First-principles data

1. clean (0001) surface of Co, reaction Cl* + SiH3* → SiH3Cl (ligand's removal by a reducing agent's fragment; following SiH3Cl → SiH3* + Cl*; the grafted Si is bonded to three Co of the surface), 0.84 nm² surface cell: r²SCAN+rVV10 zero-point correction to the reaction energy (to the separated products) 0.04 eV
2. clean (111) surface of bixbyite Y2O3, ligand transfer O* + NbCl5 → O-NbCl4* + Cl*, which hands Cl to a top Y atom (originally bonded to 5 O), 1.94 nm² surface cell: r²SCAN+rVV10 (remark: the ligand ends on another atom) zero-point correction to the reaction energy (from the separated reactants to the product) 0.02 eV
3. Si(110), with one H on each top Si atom, etch step (*Si)(*SiH)SiBr2 + Br2(g) → (*Si)SiBr3 + *SiHBr (Br2 breaking the Si-Si chain bond; once the site has reacted with 1 HBr), 1.25 nm² cell: r²SCAN+rVV10 (remark: a ligand bridges two atoms, which the equation doesn't show) zero-point correction to the reaction energy (from the separated reactants to the product) 0.02 eV
4. Mo(110), with half a layer of O in threefold hollows (2×1), reaction MoO2Cl2 → MoO2Cl* + Cl* (dissociative adsorption), 1.12 nm² cell: r²SCAN+rVV10 (remark: other bonds change too; the path was followed in a higher electronic state) zero-point correction to the reaction energy (from the separated reactants to the product) 0.02 eV
5. vitreous Nb2O5, reaction Nb-O + H2S → Nb-SH + H-O of one molecule with one Nb-O bond, attack on Nb bonded to 5 O, cleaving one 1.83 Å bond to O that bridges 2 Nb at 109°, site chosen for low product energy: r²SCAN+rVV10 (remark: a learned potential made the glass; other bonds change too; the attacked bond doesn't fully break) zero-point correction to the reaction energy (from the free gas and the empty glass) 0.16 eV
6. amorphous form of AlF3, ligand transfer F* + Hacac → acac* + HF, which hands acac to a top Al atom (originally bonded to 5 F), 1.39 nm² surface cell: r²SCAN+rVV10 (remark: one site of one small amorphous model; the product has a lower form) zero-point correction to the reaction energy (from the separated reactants to the separated products) -0.10 eV
7. clean GaN(0001)-2×2 with Ga adatoms, reaction Zn(C2H5)2(g) → ZnC2H5* + C2H5* (dissociative adsorption; ZnC2H5 goes to the Ga rest atom and C2H5 to the Ga adatom) at an adatom and the nearest rest atom (bare Ga and bare Ga), 1.05 nm² cell: r²SCAN+rVV10 (remark: one fragment hasn't reached its own site; other bonds change too) zero-point correction to the reaction energy (from the separated reactants to the product) 0.01 eV
8. NH2/H-terminated AlN(10-10), with one NH2 per surface Al and one H per surface N, reaction N-AlEt2* + NH2 → N-AlEt(NH2)* + Et (ligand's substitution by a radical; following N-H* + AlEt3 → N-AlEt2* + C2H6; the grafted Al is bonded to one N and one NH2 of the surface), 0.93 nm² surface cell: r²SCAN+rVV10 zero-point correction to the reaction energy (from the separated reactants to the separated products) 0.05 eV
9. (111) surface of germanium with one F atop every top-layer Ge atom, etch step (*Ge)2GeF2 + F(g) → (*Ge)GeF3 + *Ge• (F• breaking the Ge-Ge back bond; once the site has reacted with 1 F2), 1.25 nm² surface cell: r²SCAN+rVV10 (remark: an adsorbed atom starts beneath the surface; its electronic state is in doubt) zero-point correction to the reaction energy (from the separated reactants to the product) 0.05 eV
10. m-ZrO2(-111) surface, adsorbate-free, reaction Zr(NMe2)4 → Zr(NMe2)3* + NMe2* (dissociative adsorption), 1.33 nm² supercell: r²SCAN+rVV10 (remark: other bonds change too) zero-point correction to the reaction energy (from the separated reactants to the product) -0.02 eV
11. amorphous SrTiO3, reaction Sr-O + HF → Sr-F + H-O of one molecule with one Sr-O bond, at one 2.66 Å bond picked as typical, with the attacked Sr bonded to 6 O, and the leaving O to 1 Ti and 3 Sr at angles of 96°, 98° and 107° to the bond: r²SCAN+rVV10 (remark: a learned potential made the glass; other bonds change too; the molecule falls apart with no barrier) zero-point correction to the reaction energy (from the free gas and the empty glass) 0.08 eV
12. clean GaAs(110), etch step (*AsCl)(*Cl)GaCl2 → the surface without it + GaCl3(g) (GaCl3 leaving; once the site has reacted with 3 Cl2), 1.35 nm² surface cell: r²SCAN+rVV10 zero-point correction to the reaction energy (to the separated products) -0.03 eV
13. vitreous La2Si2O7, reaction Si-O + HCl → Si-Cl + H-O of one molecule with one Si-O bond, at one 1.63 Å bond picked for a low product, with the attacked Si bonded to 4 O, and the leaving O to 1 Si and 3 La at angles of 86°, 89° and 155° to the bond: r²SCAN+rVV10 (remark: a learned potential made the glass; other bonds change too; the molecule falls apart with no barrier; includes a lasting rearrangement of the glass) zero-point correction to the reaction energy (from the free gas and the empty glass) 0.12 eV
14. vitreous Hf2Si2O5N2, reaction Hf-O + HCl → Hf-Cl + H-O of one molecule with one Hf-O bond, local environment of one bond chosen for a low-lying saddle point: length 2.24 Å, target Hf attached to 3 O and 2 N, departing O attached to 1 Si and 2 Hf at 110° and 112° relative to the bond: r²SCAN+rVV10 (remark: a learned potential made the glass; other bonds change too; the molecule falls apart with no barrier; the attacked bond doesn't fully break; includes a lasting rearrangement of the glass) zero-point correction to the reaction energy (from the free gas and the empty glass) 0.17 eV
15. amorphous Si2N2O with 1.7 NH2, 3.4 OH and 3.4 NH per nm², reaction NH2* + H2S → SH* + NH3 (surface group's replacement), 1.18 nm² supercell: r²SCAN+rVV10 (remark: its edge-sharing tetrahedra may be unusually reactive; one patch of a glass that a learned potential made) zero-point correction to the reaction energy (from the separated reactants to the separated products) 0.07 eV
16. x = 1.5 composition of a-SiOₓ modeled by Si44O66, reaction Si-O + HCl → Si-Cl + H-O of one molecule with one Si-O bond, one typical site, bond length 1.63 Å, attacked Si bound to 3 O and 1 Si, leaving O bound to 2 Si with a bond angle of 146°: r²SCAN+rVV10 (remark: the glass is a bond-switching model; the attacked bond doesn't fully break) zero-point correction to the reaction energy (from the free gas and the empty glass) 0.14 eV
17. clean GaAs(001)-β2(2×4), reaction 2 Sb (top layer) → Sb2(g) + a dimer vacancy (desorption of a group V dimer) at the two atoms of one dimer (bare Sb and bare Sb), the dimer is a top one, 2.55 nm² cell: r²SCAN+rVV10 zero-point correction to the reaction energy (to the separated products) -0.03 eV
18. vitreous CaMgSi2O6, reaction Ca-O + HF → Ca-F + H-O of one molecule with one Ca-O bond, for one 2.31 Å bond chosen for a low-energy transition state, attacked Ca bonded to 6 O, leaving O bonded to 1 Si and 2 Ca at 108° and 132° to that bond: r²SCAN+rVV10 (remark: a learned potential made the glass; other bonds change too; the molecule falls apart with no barrier; the attacked bond doesn't fully break) zero-point correction to the reaction energy (from the free gas and the empty glass) 0.08 eV
19. otherwise uncovered (110) surface of InP, reaction H2(g) + Cl* → H* + HCl(g) (exchange with a surface group; the molecule's H atom bonds to the surface group's Cl atom, and the rest of the molecule stays on the surface) at a surface In atom, H adsorbed on a neighbouring P atom, 1.47 nm² slab cell: r²SCAN+rVV10 zero-point correction to the reaction energy (from the separated reactants to the separated products) 0.05 eV
20. amorphous WO3, reaction W-O + H2S → W-SH + H-O of one molecule with one W-O bond, at one 1.93 Å bond picked as typical, with the attacked W bonded to 6 O, and the leaving O to 2 W at an angle of 109° to the bond: r²SCAN+rVV10 (remark: a learned potential made the glass; its cells are open ones, with large voids; the attacked bond doesn't fully break) zero-point correction to the reaction energy (from the free gas and the empty glass) 0.16 eV
21. SiO2 (amorphous, OH coverage 4.1 nm⁻²), reaction O-H* + O-Ti(OEt)3* → (O)2Ti(OEt)2* + EtOH (later ligand exchange; following O-H* + Ti(OEt)4 → O-Ti(OEt)3* + EtOH; the grafted Ti is bonded to one O of the surface), 1.45 nm² supercell: r²SCAN+rVV10 (remark: may be largely strain; one patch of a glass that a learned potential made) zero-point correction to the reaction energy (to the separated products) -0.04 eV
22. vitreous MgSiO3, reaction Mg-O + H2 → Mg-H + H-O of one molecule with one Mg-O bond, at one 2.01 Å bond chosen for a low-lying TS, where the attacked Mg has 4 O neighbors and the leaving O has 1 Si and 3 Mg, at 88°, 91° and 122° to the bond: r²SCAN+rVV10 (remark: a learned potential made the glass; other bonds change too; includes a lasting rearrangement of the glass) zero-point correction to the reaction energy (from the free gas and the empty glass) 0.25 eV